{"compound": "NZr₂", "space_group": "P-3m1", "method": "TM", "heat of formation [eV atom⁻¹]": -1.30}
{"compound": "Al₂O₄Sr", "space_group": "Fd-3m", "method": "PET-MAD-S 1.6+D3(BJ) (machine-learned potential)", "incompressibility [GPa]": 162}